First-principles data

Within r2SCAN+rVV10//rev-vdW-DF2, the reaction Rh(C2H4)2(acac)* → Rh(C2H4)(acac)* + C2H4* on Rh(211) precovered with 4.5 Si per nm² (1.78 nm² cell, acac: acetylacetonate) (remark: the same calculation in rev-vdW-DF2 missed its lab check on clean surfaces' barriers; the slab's lower magnetic state isn't used; it binds differently on the clean surface) is found to have a transition-state energy relative to that on the clean surface, both referenced to the gas phase of 0.04 eV. the reaction H2O* → OH* + H* on Ru(10-15) precovered with 1.8 PhEt per nm² (1.69 nm² cell, PhEt: ethylbenzene) was studied in r2SCAN+rVV10//rev-vdW-DF2 (remark: the same calculation in rev-vdW-DF2 missed its lab check on clean surfaces' barriers; the clean surface's cell may differ in width), where its transition-state energy relative to that on the clean surface, both referenced to the gas phase equals 0.43 eV. Within optB88-vdW//rev-vdW-DF2, the reaction Ir(C2H4)2(acac)* → Ir(C2H4)2* + acac* on Ir(111) precovered with 11.2 Al per nm² (1.61 nm² cell, acac: acetylacetonate) (remark: the same calculation in rev-vdW-DF2 missed its lab check on clean surfaces' barriers; the surface itself rearranges; the search may have missed a lower arrangement of the layer; DFT didn't follow the whole path; the clean surface's value is doubtful; it binds differently on the clean surface) is found to have a transition-state energy relative to that on the clean surface, both referenced to the gas phase of -1.38 eV. the SiHCl₃* → SiCl₃* + H* step on Ni-terminated δ-Ni₂Si(100), indexed with b < a < c, at an Si precoverage of 13.4 nm⁻² (surface cell area 1.05 nm²) was studied in optB88-vdW//rev-vdW-DF2 (remark: the same calculation in rev-vdW-DF2 missed its lab check on clean surfaces' barriers; the surface itself rearranges; it binds differently on the clean surface), where its transition-state energy relative to that on the clean surface, both referenced to the gas phase equals 1.53 eV. the reaction SiHCl3* → SiHCl2* + Cl* on Si-terminated IrSi(011) (axes b < a < c) precovered with 2.5 CH2CHCH2 per nm² (1.57 nm² cell) was studied in r2SCAN+rVV10//rev-vdW-DF2 (remark: the same calculation in rev-vdW-DF2 missed its lab check on clean surfaces' barriers; the barrier may be too high, as the path starts above the reactants' lowest state; the layer rearranges into a higher form than its reference, and a lower one may exist; the clean surface's value is doubtful; the saddle is mainly another motion than the bond's breaking; further bonds break past the saddle), where its transition-state energy relative to that on the clean surface, both referenced to the gas phase equals 0.91 eV. the reaction TiCpCl3* → Ti(cyclo[CCHCHCHCH])Cl3* + H* on Al-terminated γ-TiAl(110) precovered with 3.7 CH3CH(CH2)CH3 per nm² (surface cell area 1.37 nm²) was studied in RPBE//rev-vdW-DF2 (remark: the surface itself rearranges; may include the slab's own magnetism; the layer rearranges into a higher form than its reference, and a lower one may exist; may include a further rebuilding of the surface; it binds differently on the clean surface), where its transition-state energy relative to that on the clean surface, both referenced to the gas phase equals 2.67 eV. the step MoF₆* + B* → MoF₅* + BF* on Mo(321) with a preadsorbed B coverage of 16.2 nm⁻² (surface cell area 1.11 nm²) was studied in optB88-vdW//rev-vdW-DF2 (remark: the same calculation in rev-vdW-DF2 missed its lab check on clean surfaces' barriers; the search may have missed a lower arrangement of the layer; the clean surface's value is doubtful; it binds differently on the clean surface), where its transition-state energy relative to that on the clean surface, both referenced to the gas phase equals 1.69 eV. Within RPBE//rev-vdW-DF2, the reaction Ni(tmeda)Cl2* + H* → Ni(tmeda)Cl* + HCl* on Ni/Si-terminated NiSi(111) precovered with 2.6 H per nm² (1.54 nm² cell, tmeda: tetramethylethylenediamine) (remark: it binds differently on the clean surface; the clean surface's cell may differ in width; the clean surface's value is doubtful) is found to have a transition-state energy relative to that on the clean surface, both referenced to the gas phase of 0.52 eV. the reaction Rh(CH2CHCH2)(CO)2* → Rh(CH2CHCH)(CO)2* + H* on Si-terminated MnP-type RhSi(011) (axes b < a < c) precovered with 3.8 CH2CHCH2 per nm² (surface cell area 1.58 nm²) was studied in RPBE//rev-vdW-DF2 (remark: the layer has a lower arrangement that the search missed; the barrier may be far too high, as the path may not begin at the reactant's lowest pose; the barrier may be too low, as DFT didn't follow the whole path), where its transition-state energy relative to that on the clean surface, both referenced to the gas phase equals 1.90 eV. Within rev-vdW-DF2, H₂* → 2 H* on aluminum/iridium-terminated IrAl(110) precovered with 11.7 hydrogen atoms per square nanometre (surface cell area 1.02 nm²) (remark: this method missed its lab check on clean surfaces' barriers; the clean surface's value is doubtful; it binds differently on the clean surface) is found to have a transition-state energy relative to that on the clean surface, both referenced to the gas phase of 0.88 eV. Within optB88-vdW//rev-vdW-DF2, the reaction SiCl4* → SiCl3* + Cl* on Co/Si-terminated CoSi(100) precovered with 1.3 iPr-amd per nm² (1.56 nm² cell, iPr-amd: N,N'-diisopropylacetamidinate) (remark: the same calculation in rev-vdW-DF2 missed its lab check on clean surfaces' barriers; DFT didn't follow the whole path; the clean surface's cell may differ in width) is found to have a transition-state energy relative to that on the clean surface, both referenced to the gas phase of -0.01 eV. Within r2SCAN+rVV10//rev-vdW-DF2, the reaction NiCp(NO)* → Ni(NO)* + (Cp)* on Si-terminated NiSi2(111) precovered with 15.6 Si per nm² (1.15 nm² cell) (remark: the same calculation in rev-vdW-DF2 missed its lab check on clean surfaces' barriers; the surface itself rearranges; the clean surface was searched harder than the layer; only an estimate, as no saddle converged) is found to have a transition-state energy relative to that on the clean surface, both referenced to the gas phase of 1.08 eV. Si₃H₈(a) → SiH₃SiH₂SiH₂(a) + H(a) on Si-terminated t-WSi₂(112) predosed to a coverage of 14.5 F atoms/nm² (surface cell area 1.24 nm²) was studied in optB88-vdW//rev-vdW-DF2 (remark: the same calculation in rev-vdW-DF2 missed its lab check on clean surfaces' barriers; the layer has a lower arrangement that the search missed; the surface itself rearranges; counts from the reactant's rearranged layer; the top may be too high, as its layer is in a higher form than the reactant's; may include a further rebuilding of the surface; it binds differently on the clean surface), where its transition-state energy relative to that on the clean surface, both referenced to the gas phase equals 1.48 eV. the reaction ScCp3* + H* → ScCp2* + CpH* on Al/Sc-terminated Al3Sc(111) precovered with 6.9 H per nm² (surface cell area 2.03 nm²) was studied in optB88-vdW//rev-vdW-DF2 (remark: the same calculation in rev-vdW-DF2 missed its lab check on clean surfaces' barriers; the surface itself rearranges; the search may have missed a lower arrangement of the layer; a lower path, on which other bonds change too, may exist; only an estimate, as no saddle converged; the clean surface's cell may differ in width; the clean surface's value is doubtful), where its transition-state energy relative to that on the clean surface, both referenced to the gas phase equals 0.90 eV. Within optB88-vdW//rev-vdW-DF2, AlCl dissociation (AlCl* → Al* + Cl*) on RhAl(110), Al/Rh terminated, at an O precoverage of 8.9 per nm² (surface cell area 1.01 nm²) (remark: the same calculation in rev-vdW-DF2 missed its lab check on clean surfaces' barriers; the saddle has no imaginary mode on a rigid slab; the surface itself rearranges; the layer rearranges into a higher form than its reference, and a lower one may exist; may include a further rebuilding of the surface) is found to have a transition-state energy relative to that on the clean surface, both referenced to the gas phase of -0.93 eV. Within RPBE//rev-vdW-DF2, the reaction SiHCl3* → SiHCl2* + Cl* on Si-terminated NbSi2(10-12) precovered with 11.7 F per nm² (1.53 nm² cell) (remark: the layer has a lower arrangement that the search missed; the barrier may be too high, as the path starts above the reactants' lowest state; the surface itself rearranges; counts from the reactant's rearranged layer; the top may be too high, as its layer is in a higher form than the reactant's; may include a further rebuilding of the surface; the clean surface's value is doubtful) is found to have a transition-state energy relative to that on the clean surface, both referenced to the gas phase of 1.76 eV. the surface reaction TaCl₅_ad → TaCl₄_ad + Cl_ad on Al-terminated Al₃Ta(110) in the presence of 17.2 coadsorbed H per nm² (surface cell area 1.4 nm²) was studied in r2SCAN+rVV10//rev-vdW-DF2 (remark: the same calculation in rev-vdW-DF2 missed its lab check on clean surfaces' barriers; the surface itself rearranges; the search may have missed a lower arrangement of the layer; may include a further rebuilding of the surface; it binds differently on the clean surface), where its transition-state energy relative to that on the clean surface, both referenced to the gas phase equals 0.50 eV. the TiBr₄* + H* → TiBr₃* + HBr* step on Al-terminated Al₃Ti(110) bearing a H precoverage of 17.1 atoms per nm² (surface cell area 1.4 nm²) was studied in RPBE//rev-vdW-DF2 (remark: the barrier may be too high, as the path starts above the reactants' lowest state; the layer rearranges into a higher form than its reference, and a lower one may exist; the search may have missed a lower arrangement of the layer; it binds differently on the clean surface; the clean surface's value is doubtful), where its transition-state energy relative to that on the clean surface, both referenced to the gas phase equals 2.14 eV. the reaction PtCl2(CO)2* → PtCl2(CO)* + CO* on Si-terminated PtSi(011) (axes b < a < c) precovered with 5.7 I per nm² (surface cell area 1.58 nm²) was studied in rev-vdW-DF2 (remark: this method missed its lab check on clean surfaces' barriers; the surface itself rearranges; the layer rearranges into a higher form than its reference, and a lower one may exist; getting through the layer probably has a higher barrier; only an estimate, as no saddle converged; it binds differently on the clean surface; the clean surface's value is doubtful), where its transition-state energy relative to that on the clean surface, both referenced to the gas phase equals 2.45 eV. SiHCl₃(a) → SiHCl₂(a) + Cl(a) on Si-terminated t-MoSi₂(112) predosed to a coverage of 12.1 O atoms/nm² (surface cell area 1.24 nm²) was studied in RPBE//rev-vdW-DF2 (remark: the layer has a lower arrangement that the search missed; the surface itself rearranges; may include a further rebuilding of the surface; the barrier may be too low, as DFT didn't follow the whole path; it binds differently on the clean surface), where its transition-state energy relative to that on the clean surface, both referenced to the gas phase equals 0.74 eV. Ni(CH₂CHCH₂)₂* + H* → Ni(CH₂CHCH₂)* + CH₃CHCH₂* on Al/Ni-terminated NiAl(110) with 10.7 H/nm² precoverage (surface cell area 0.94 nm²) was studied in optB88-vdW//rev-vdW-DF2 (remark: the same calculation in rev-vdW-DF2 missed its lab check on clean surfaces' barriers; the layer rearranges into a higher form than its reference, and a lower one may exist; the clean surface was searched harder than the layer), where its transition-state energy relative to that on the clean surface, both referenced to the gas phase equals 0.77 eV. Within optB88-vdW//rev-vdW-DF2, the reaction Al(N(CH3)2)3* → Al(N(CH3)2)2* + N(CH3)2* on Al-terminated RuAl(100) precovered with 2.5 (Cp) per nm² (1.61 nm² cell) (remark: the same calculation in rev-vdW-DF2 missed its lab check on clean surfaces' barriers; it binds differently on the clean surface) is found to have a transition-state energy relative to that on the clean surface, both referenced to the gas phase of 1.98 eV. Within r2SCAN+rVV10//rev-vdW-DF2, the dissociation of SiHCl₃* into SiHCl₂* and Cl* on the Si-terminated CoSi₂(111) surface precovered with 16.1 Si atoms/nm² (surface cell area 1.12 nm²) (remark: the same calculation in rev-vdW-DF2 missed its lab check on clean surfaces' barriers; it binds differently on the clean surface) is found to have a transition-state energy relative to that on the clean surface, both referenced to the gas phase of -0.21 eV. the reaction Si3H8* → SiH3SiHSiH3* + H* on Si-terminated C54-TiSi2(111) precovered with 3.9 (Cp) per nm² (1.82 nm² cell) was studied in optB88-vdW//rev-vdW-DF2 (remark: the same calculation in rev-vdW-DF2 missed its lab check on clean surfaces' barriers; the layer has a lower arrangement that the search missed; the surface itself rearranges; the layer rearranges into a higher form than its reference, and a lower one may exist; the barrier may be too low, as DFT didn't follow the whole path; the clean surface was searched harder than the layer; it binds differently on the clean surface; the clean surface's cell may differ in width; the clean surface's value is doubtful), where its transition-state energy relative to that on the clean surface, both referenced to the gas phase equals 2.19 eV.